| compound | symmetry | system | functional | remark | formation enthalpy [eV] |
|---|---|---|---|---|---|
| CsK₂CdF₅ | Immm, No. 71 | neutral K self-interstitial, relative to the pure elements, supercell of 36 atoms | r²SCAN+rVV10 | doubtful: it includes the strain energy of another functional's geometry | 1.0 |
| CuGa5Te8 | C2 | neutral Ga vacancy (site 3 of 4), 42-atom cell, from the pure elements | PET-OMAD-S (machine-learned potential) | - | 1.5 |
| SrPtCuAl5 | Imm2 | neutral Al interstitial, 32-atom cell, from the pure elements | r²SCAN+SOC | doubtful: it includes the strain energy of another functional's geometry | 2.1 |
| CdHgSe₂ | I4̄2d, No. 122 | neutral Cd self-interstitial, relative to the pure elements, supercell of 32 atoms | vdW-DF | doubtful: it includes the strain energy of another functional's geometry | 1.6 |
| SnSTe | Imma | neutral Te vacancy, 36-atom cell, from the pure elements | HSE | doubtful: it includes the strain energy of another functional's geometry | 0.7 |
| K₂ThAu₂Te₄ | C2/m, No. 12 | neutral Th vacancy, relative to the pure elements, supercell of 36 atoms | r²SCAN | doubtful: it includes the strain energy of another functional's geometry | 6.6 |
| Cd2HgSeTe2 | Cm | neutral Te vacancy (next to 2 Cd and 2 Hg), 36-atom cell, from the pure elements | GGA-PBEsol | - | 1.8 |
| Y₃Sc₂InN₆ | P3̄m1, No. 164 | neutral Y vacancy (site 1 of 2), relative to the pure elements, supercell of 48 atoms | SevenNet-l3i5+D3(BJ) (machine-learned potential) | - | 7.1 |
| ZrPd₂Sb | P6₃/mmc, No. 194 | neutral Zr vacancy, relative to the pure elements, supercell of 32 atoms | HSE | doubtful: it includes the strain energy of another functional's geometry | 3.4 |
| TiMo₃ | Cmmm, No. 65 | neutral Ti-on-Mo antisite defect (next to 6 Mo and 2 Ti), supercell of 36 atoms, under molybdenum-rich conditions | HSE | doubtful: it includes the strain energy of another functional's geometry | 0.1 |
| K₂H₆SnO₆ | R3̄, No. 148 | neutral Sn vacancy, relative to the pure elements, supercell of 60 atoms | HSE | - | 8.4 |
| In₈P₃Sb₅ | R3m, No. 160 | neutral P vacancy (site 2 of 3), relative to the pure elements, supercell of 48 atoms | PBEsol+D3(BJ) | doubtful: it includes the strain energy of another functional's geometry | 1.9 |
| Co₃Al₃Si | R3̄m, No. 166 | neutral Si-on-Co antisite defect, relative to the pure elements, supercell of 28 atoms | r²SCAN+rVV10 | - | 2.4 |
| Ge₇S₂Se₃Te₂ | Cm, No. 8 | neutral S-on-Te antisite defect (site 2 of 2), relative to the pure elements, supercell of 42 atoms | HSE | doubtful: it includes the strain energy of another functional's geometry | -0.2 |
| Rb₂As₃ | Fmmm, No. 69 | neutral As vacancy (site 2 of 2), supercell of 30 atoms, under arsenic-rich conditions | GGA-PBEsol | - | 1.1 |
| SrLa2P2N6 | P-1 | neutral P vacancy, 33-atom cell, from the pure elements | r²SCAN+D4 | - | 5.4 |